First-principles data

At the SOGGA level, the TiCo₆Al₅(010) surface (Cmmm, #65) (thickness t = 12.0 Å) shows a density of states within about 0.2 eV of the Fermi level of 0.548 states/eV per atom.
At the r²SCAN+SOC level, the ZrTiPt₂Si₂(010) surface (Pmc2₁, #26) (thickness t = 22.3 Å) shows a density of states within about 0.2 eV of the Fermi level of 0.427 states/eV per atom.
At the PET-MAD-S 1.6 (machine-learned potential) level, the RbGeF₂Cl(010) surface (P2₁/m, #11) (thickness t = 18.0 Å) shows a surface energy of 0.17 J/m².
At the mBEEF level, the (100) surface of SrGaN (P4/nmm) (5.7 Å film) shows a calculated smallest direct gap of 1.033 eV.
According to SOGGA, the (010) surface of RhAsS (Pmn21) (9.4 Å film) has a calculated band gap of 0.00 eV. In experiments on bulk RhAsS (phase not stated), the band gap is 1.2 eV.
At the rev-vdW-DF2+SOC level, PuOI (P4/nmm, #129) (remark: doubtful) shows a calculated band gap of 0.00 eV.
According to HSE06, a neutral zinc monovacancy (8-fold site) in Y₃Zn₉Al₂ (C2/m, #12) (28-atom cell, μi = μi(pure element)) (remark: doubtful: it includes the strain energy of another functional's geometry) has a formation energy of 1.82 eV.
At the vdW-DF2 level, a nickel substitutional on indium in wolframite InNbO₄ (1/4 substitution) (remark: doubtful: it includes the strain energy of another functional's geometry) shows a substitution energy of 2.98 eV.
According to HSE06, the ordered Cs₀.₅K₀.₅C(010) surface (Pnma, #62) (thickness t = 8.8 Å) has an ionization potential of 4.07 eV.
According to PET-MAD-S 1.6 (machine-learned potential), Cs₂AgBiI₂Br₄ (I4/mmm, #139) has a formation energy of -1.33 eV per atom.
At the HISS level, the Y₃ZnGa₃Ge₂(101̄0) surface (P6̄2m, #189) (thickness t = 18.3 Å) shows a density of states within about 0.2 eV of the Fermi level of 0.263 states/eV per atom.
At the HSE06 level, neutral interstitial oxygen in RhCu₄ (I4/m, #87) (supercell size: 30 atoms) shows a density of states within about 0.4 eV of the Fermi level of 0.289 states/eV per atom.